Calculated properties

La₇RhCl₁₂ in #148 by r2SCAN+rVV10 => electrons per atom (filled shells, Cl 3p) 5.4, band centre from the valence band top (filled shells, Cl 3p) -6.08 eV
Rb2BaZn2S4 in C2/m by r2SCAN+rVV10 => hole mass (along b) 0.49 m_e, hole mass (normal to the ab plane) 7.6 m_e, hole mass (along a) 15 m_e